[HSE06 on r²SCAN+rVV10 geometries] antipolar orthorhombic (Pbca) ZrO2 with Si on 6.25% of the cation sites and Sn on 6.25% of the cation sites, stress-free, one quasi-random Zr28Si2Sn2O64 cell (remark: not checked against measurements; the monoclinic phase is strongly distorted; a more distorted form of the stress-free monoclinic phase is lower): total energy difference with respect to the monoclinic polymorph = 86.4 meV per formula unit
[rev-vdW-DF2] C₂H₅* on Cl-precovered Rh(111), 6.0 Cl nm⁻², in-plane cell area 1.01 nm²: d_min(C–Rh), adsorbate C to surface Rh = 2.12 Å, longest C-H bond length in the adsorbate = 1.11 Å, C–C bond length in the adsorbate = 1.51 Å
[DFT-r2SCAN] alpha-quartz silicon(IV) oxide, complex of tin incorporated on the silicon sublattice and sodium at an interstitial site, q = +1 (remark: such values missed their lab check): O 1s binding energy shift relative to defect-free bulk in the initial-state approximation (single atom 3.0 Å from the defect centre) = 1.17 eV, Si 2p binding energy shift relative to defect-free bulk in the initial-state approximation (single atom 3.3 Å from the defect centre) = 1.04 eV, Si 2p binding energy shift relative to defect-free bulk in the initial-state approximation (single atom 3.4 Å from the defect centre) = 1.08 eV, O 1s binding energy shift relative to defect-free bulk in the initial-state approximation (single atom 3.4 Å from the defect centre) = 1.25 eV, O 1s binding energy shift relative to defect-free bulk in the initial-state approximation (single atom 3.6 Å from the defect centre) = 0.94 eV, O 1s binding energy shift relative to defect-free bulk in the initial-state approximation (single atom 4.0 Å from the defect centre) = 1.15 eV
[LC-ωPBE-D3(BJ)/SMD//B3LYP-D4] the aqueous cleavage of the Hf-N bond of Hf(OH)3-NHHf(OH)3 (a cluster model of the oxidised surface of a nitride of Hf) by acid hydrolysis with H3O⁺, 3 further explicit waters, etchant at 1 mol/L, hydrolysis (remark: this method missed its lab check; the vibrations don't confirm a saddle; the metal has fewer neighbors than in many solids, so may react far more easily than its film; the metal may hold too few waters; ωB97M-V's barriers on metals are below measured ones; forms with a further bridge, which can be much lower, were left out): Gibbs energy of activation at 25 °C taken as the largest increase from the reactants or any preceding minimum = 57.2 kJ mol⁻¹, log10 of the Eyring rate constant per bond (s⁻¹) at 25 °C and 1 M etchant = 2.8
[r²SCAN+rVV10] hydroxylated monoclinic HfO2(001), with 7.6 bridging OH per nm², surface Hf atom (bonded to 6 O, and to Br of the adsorbate; 1.1 Å below the adsorbate-free surface's top heavy atom) beside reacted HBr (split into Br (on Hf) and H (on O)), coverage 0.95 per nm² (remark: other products may be lower): minimum Hf–O bond length = 2.06 Å, longest Hf-O bond distance = 2.25 Å, hafnium–bromine bond distance to the adsorbate = 2.81 Å
[DFT-r2SCAN] Si•(O₂Si) dangling bond near the Si(111)/SiO₂ boundary, 1.4 Å into the amorphous SiO2 from interface 1, total charge 0, reaction: Si• + HCl → Si-Cl + H (remark: one path at one site in one model; not checked against measurements): reaction energy from isolated reactants to isolated products = -0.08 eV
[transition-state theory on r²SCAN+rVV10] SiOₓ glass (x = 1.75, simulated as Si₄₀O₇₀), reaction Si-Si + HCl → Si-Cl + H-Si of one molecule with one Si-Si bond, representative site, bond length 2.29 Å, first shell of attacked Si: 3 O + 1 Si, first shell of leaving Si: 3 O + 1 Si at 108°, 109°, 111° to the bond (remark: not checked against measurements; the glass is a bond-switching model; other bonds change too; may be several orders of magnitude too high; no tunnelling or back reaction): log10 of the first-order rate constant in s⁻¹ at 25 °C for a molecule adjacent to the bond = -23.2, base-10 logarithm of the per-bond reaction rate in s⁻¹ under equilibrium with the gas phase (p = 1 bar, T = 25 °C) = -23.4
[dielectric-dependent range-separated hybrid r²SCAN] CH occupying one Se site in an unsupported 1T-phase HfSe₂ monolayer (remark: a shallow level, mostly set by the cell's size; depends on the cell's size; such values missed their lab check): ε(0/−) − Ev = 0.54 eV, Ec − ε(0/−) = 1.52 eV, ε(0/-1) vs. vacuum = -5.95 eV
[PW6B95-D3(BJ)//ωB97X-D3(BJ)] reactant adduct of the vapor-phase abstraction step Al(C₂H₅)₃ + NH₂ → Al(CH₃CH)(C₂H₅)₂ + NH₃, S = 1/2 (remark: not checked against measurements): 298 K enthalpy referenced to the isolated reactants = -172.1 kJ mol⁻¹
[DD-r²SCAN] hexagonal La2O3 in P-3m1, Y on La's site next to a vacancy of O, in its lowest form at each charge (remark: not checked against measurements): P_min (q = 0), lowest principal value of the elastic dipole tensor Pij (P > 0 for expansion) = -1.1 eV, second-largest principal component of the elastic dipole tensor for charge state 0 (positive if the defect expands the lattice) = -0.8 eV, largest principal value of the elastic dipole tensor in charge state 0 (positive for lattice expansion) = 0.7 eV
[RPBE on rescaled r²SCAN geometries] trinickel silicide in #221, bound I–vacancy pair, with the vacancy on the Ni site, (remark: not checked against measurements; the lowest interstitial has a host atom off its site, which may take a high barrier to reach; the whole cell distorts with the interstitial, so it may depend much on the cell's size; the small cell strains the interstitial, raising its energy): log10 of the vacancy concentration per host atom required to trap 50% of the I at 100 °C = -49.7, log10 of the vacancy concentration per host atom required to trap 50% of the I at 400 °C = -27.2, log10 of the vacancy concentration per host atom required to trap 50% of the I at 800 °C = -16.7
[optB88-vdW//rev-vdW-DF2] the reaction BH2OC(CH3)(CHC(CH3)(O))* → BHOC(CH3)(CHC(CH3)(O))* + H* on Ir(111) (remark: the same calculation in rev-vdW-DF2 missed its lab check; a lower, chelated state may have been missed; the barrier may be far too high, as the path may not begin at the reactant's lowest pose; an earlier saddle may be higher): barrier height from the adsorbed reactant to the transition state = 0.29 eV
[collision-limit rate theory on CCSD(T)//ωB97X-D3(BJ)] the gas-phase ligand exchange ZrH3Cl + SiH4 → ZrH4 + SiH3Cl (remark: not checked against measurements; no saddle was found, and the real rate may be far lower): base-10 logarithm of an upper limit to the limiting high-pressure rate constant k∞ in cm³ molecule⁻¹ s⁻¹ at 100 °C = -29.7, base-10 logarithm of an upper limit to the limiting high-pressure rate constant k∞ in cm³ molecule⁻¹ s⁻¹ at 200 °C = -25.4, base-10 logarithm of an upper limit to the limiting high-pressure rate constant k∞ in cm³ molecule⁻¹ s⁻¹ at 300 °C = -22.6, base-10 logarithm of an upper limit to the limiting high-pressure rate constant k∞ in cm³ molecule⁻¹ s⁻¹ at 400 °C = -20.6
[detailed balance with unit sticking on rev-vdW-DF2] SiCl₂I₂/CoSi₂(110) with mixed Co/Si termination (remark: this method missed its lab check on binding energies): desorption rate constant at 200 °C, log10(k/s⁻¹) = 7.3, desorption rate constant at 300 °C, log10(k/s⁻¹) = 9.0, desorption rate constant at 400 °C, log10(k/s⁻¹) = 10.1
[rev-vdW-DF2] Mg in place of one Ni atom in the top plane of the ferromagnetic Ni(100) surface (remark: this method missed its lab check on pure metals): substitution energy of Mg for Ni relative to solid Mg and ferromagnetic bulk Ni = -1.29 eV, impurity segregation energy, E(this site) − E(same site type 5.2 Å deep) = -1.11 eV
[DD-PBE0 on HSE06 geometries] hafnium zirconate in #7, complex of lanthanum incorporated on the hafnium sublattice and tungsten incorporated on the hafnium sublattice, polar orthorhombic phase, Hf/Zr in alternating (001) planes, q = -1, S = 1, approx. C1 symmetry: spin population summed over all Hf atoms = 0.02 electrons, spin population summed over all La atoms = 0.00 electrons, spin population summed over all O atoms = 0.42 electrons, spin population summed over all W atoms = 1.50 electrons, spin population summed over all Zr atoms = 0.06 electrons
[r²SCAN with a full core hole] amorphous indium gallium zinc oxide with an atomic ratio of In:Ga:Zn = 2:1:3, O atom (neighbours Ga at 1.84 Å (which has 4 O), Zn at 2.01 Å (3 O), Zn at 2.07 Å (4 O), In at 2.23 Å (6 O); 2.29 Å from the defect) at an O vacancy (charge +2; the missing O was bonded to 1 Ga and 2 Zn; nearest metals Zn at 2.0 Å, Ga at 2.4 Å, Zn at 2.7 Å, Zn at 2.8 Å and Ga at 3.3 Å) (remark: such values missed their lab check; a learned potential made the glass; includes a lasting rearrangement of the glass): O K-edge XAS onset shift vs. the same atom in the defect-free structure = 0.50 eV, centre-of-gravity shift of the O K-edge absorption spectrum with respect to the same atom in the defect-free cell = -0.13 eV
[DFT-r2SCAN] α-aluminum(III) oxide, complex of carbon incorporated on the oxygen sublattice and lanthanum incorporated on the aluminum sublattice, charge 0, atom: Al with 4 O at 1.76 to 2.19 Å and 1 C at 1.91 Å, 1.9 Å from the defect: Al Bader charge q (ground state) = 2.46 e, shift in the QTAIM atomic charge of Al from its value in the defect-free crystal = -0.05 e
[DFT-r2SCAN] amorphous InZnO_x (In/Zn = 5/1), In atom (bonded to 5 O; 3.22 Å from the defect) at interstitial H (charge -1; as a hydroxyl; nearest metals Zn at 2.6 Å, In at 2.6 Å, In at 2.7 Å, In at 2.8 Å and In at 2.8 Å) (remark: not checked against measurements; a learned potential made the glass; it may ionize in a larger cell; metals trap two of the electrons, and in HSE06 such forms are almost never as stable as charge +1; includes a lasting rearrangement of the glass; without the cell's charged background, about 0.2 eV higher per unit of positive charge; with the core hole its sign may differ): In 1s binding energy shift without final-state effects, relative to the In average in the defect-free film = 0.04 eV, In 1s binding energy shift in the initial-state approximation, relative to the same atom without the defect = -0.03 eV
[G0W0@ωB97X-D3(BJ)//ωB97X-D3(BJ)] gaseous SnCl3(acac), name: (acetylacetonato)trichlorotin (remark: not checked against measurements): electron binding energy of occupied level 8, numbered downward from the highest with degenerate levels taken together = 12.4 eV, electron binding energy of occupied level 9, numbered downward from the highest with degenerate levels taken together = 12.8 eV, electron binding energy of occupied level 10, numbered downward from the highest with degenerate levels taken together = 13.2 eV, electron binding energy of occupied level 11, numbered downward from the highest with degenerate levels taken together = 13.6 eV, electron binding energy of occupied level 12, numbered downward from the highest with degenerate levels taken together = 14.4 eV, electron binding energy of occupied level 13, numbered downward from the highest with degenerate levels taken together = 14.7 eV
[DD-PBE0 on HSE06 geometries] gallium monoarsenide, complex of a gallium antisite on the arsenic site and a gallium antisite on the arsenic site, charge -1, spin 1/2, about C1 symmetry, nucleus: Ga with 4 Ga at 2.39 to 2.55 Å, part of the defect and with the most spin (remark: sensitive to the k-mesh; rough, as it's sensitive to the k-mesh; the isotropic part lacks core polarization): gallium-69 contact hyperfine constant = -48.3 MHz, dipolar hyperfine coupling T(⁶⁹Ga) (A∥ = A_iso + 2T) = 59.1 MHz
[PBEsol on HSE06 geometries] elemental silicon, complex of substitutional bismuth and substitutional platinum, charge 0, spin 1/2, about Cs symmetry, nucleus: Pt with 3 Si at 2.31 to 2.33 Å and 1 Bi at 2.65 Å, part of the defect and with the most spin (remark: transition-metal guests' couplings missed their lab check; the ground state is unsure; the orbital term is left out, and may be large): ¹⁹⁵Pt dipolar hyperfine constant A_dip (A∥ = A_iso + 2A_dip) = 95.3 MHz
[r²SCAN molecular dynamics] W(110) without adsorbates, one impact of a neutral 25 eV Xe atom, target at 0 K, bombarded at normal incidence, line of incidence 0.87 Å from W in the surface plane and 0.84 Å from W 2.1 Å beneath it, depth zero at the highest host atom, negative on the vacuum side (remark: one trajectory, not a mean): nearest-neighbor distance of the projectile at t = 1.3 fs = 4.65 Å, nearest-neighbor distance of the projectile at t = 11.6 fs = 4.04 Å, nearest-neighbor distance of the projectile at t = 22.3 fs = 3.41 Å, nearest-neighbor distance of the projectile at t = 33 fs = 2.79 Å, nearest-neighbor distance of the projectile at t = 44.1 fs = 2.19 Å, nearest-neighbor distance of the projectile at t = 54.8 fs = 1.88 Å
[r²SCAN+rVV10] mixed H/Br-terminated Ge(111), made from the one-H-per-top-Ge-atom surface by replacing 7.2 H per nm² with Br, surface area of 1.25 nm² per cell: initial-state mean Bader charge of the surface germanium atoms that go on to bond 1 added Br = 0.31 e, mean Bader charge of surface Ge bonded to 1 added Br, after modification = 0.42 e, dbb(Ge–Ge), mean over intact back bonds, before modification, surface Ge bonded to 1 added Br = 2.438 Å, average backbond length to Ge after the modification for surface Ge bound to 1 of the added Br (intact backbonds only) = 2.437 Å
[r²SCAN on HSE06 geometries] c-boron nitride, nickel incorporated on the boron sublattice, charge -1, spin 1, about Cs symmetry, nucleus: B with 4 N at 1.50 to 1.59 Å, 2.54 Å from the atom with the most spin, mean of 2 alike (remark: in a test radical the isotropic part was over 25% off the all-electron value): isotropic ¹¹B hyperfine coupling constant = 3.16 MHz, dipolar hyperfine coupling T of ¹¹B (A∥ = a_iso + 2T) = 1.17 MHz
[rev-vdW-DF2] gaseous Hf(C11H23N2)(C5Me5)(Me)2 (C11H23N2 has SMILES CCN=C([N-]C(C)(C)C)C(C)(C)C), from the crystal with space group P21/c, 4 formula units per primitive cell, hypothetical packing copied from the Zr analogue, an ordered model of a disordered crystal: permanent electric dipole moment (μ) = 2.94 D, mean bond length ⟨d(Hf–N)⟩ = 2.260 Å, mean bond length ⟨d(Hf–C)⟩ = 2.461 Å
[r²SCAN with a full core hole] amorphous indium gallium zinc oxide with an atomic ratio of In:Ga:Zn = 3:1:2, O atom (of a hydroxyl; neighbours Zn at 2.11 Å (which has 4 O), In at 2.17 Å (5 O), In at 2.34 Å (6 O); H at 0.980 Å; 0.98 Å from the defect) at interstitial H (charge +1; as a hydroxyl; nearest metals Zn at 2.4 Å, In at 2.5 Å, Zn at 2.7 Å, In at 2.8 Å and Ga at 2.8 Å) (remark: such values missed their lab check; a learned potential made the glass): O K-edge XAS onset shift vs. the same atom in the defect-free structure = 2.23 eV, centre-of-gravity shift of the O K-edge absorption spectrum with respect to the same atom in the defect-free cell = 0.60 eV
[r²SCAN with semicore states] amorphous indium gallium zinc oxide with an atomic ratio of In:Ga:Zn = 2:1:1, O atom (bonded to 2 In, 1 Ga and 1 Zn at 1.91 to 2.21 Å), pristine structure from quench run 8 (remark: such values missed their lab check; a learned potential made the glass; the sign means little, as η is near 1): ¹⁷O QCC (C_Q) = -2.92 MHz
[RPBE on rescaled r²SCAN geometries] Pt₂Al₃ in #164, freestanding 0.62-nm-diameter nanowire oriented along the [0001] direction, 10-atom Al₆Pt₄ repeat unit (remark: not checked against measurements): formation energy per atom relative to the parent bulk crystal at 0 K = 0.920 eV per atom, effective surface energy γ_eff at 0 K (excess energy per nominal area) = 1.41 J/m²
[ωB97M-V/C-PCM//B3LYP-D4] reaction of the OH⁻ anion with Si(OH)₃–Ge(SiH₃)₃ (model compound for SiGe) that cleaves the Si–Ge linkage in water, microsolvated by 3 extra waters, 1 mol/L etchant, associative route (remark: this method missed its lab check; the change with temperature is unreliable; ωB97M-V's barriers for Ge and SiGe are far above those from measured etch rates): log10 of the Eyring rate constant per bond (s⁻¹) at 80 °C and 1 M etchant = 4.9
[r²SCAN+rVV10] uncovered (110) face of tantalum, surface Ta atom (bonded to H and 10 Ta, and to C of the adsorbate; level with the adsorbate-free surface's top heavy atom; one of 2 alike) beside intact adsorbed aniline, at a coverage of 0.81/nm²: Ta-H bond distance = 2.30 Å, Ta-Ta bond length (min) = 2.74 Å, longest Ta-Ta bond distance = 3.33 Å, tantalum–carbon bond distance to the adsorbate = 2.52 Å
[r²SCAN + harmonic transition-state theory] near-interface Ga dangling bond backed by three As, Al₂O₃ on In₀.₅Ga₀.₅As(110), 1.2 Å into the In0.5Ga0.5As from interface 1, the upper (110) face of In0.5Ga0.5As against Al2O3, total charge +1, reaction: Ga-H + H on an anion → bare Ga + H2 (remark: one path at one site in one model; an end point may not be fully relaxed; only H's modes are counted, with one too many at the saddle; no tunnelling; not checked against measurements): hydrogen-to-deuterium isotope effect on the forward reaction rate at 125 °C = 1.9, hydrogen-to-deuterium isotope effect on the forward reaction rate at 400 °C = 1.4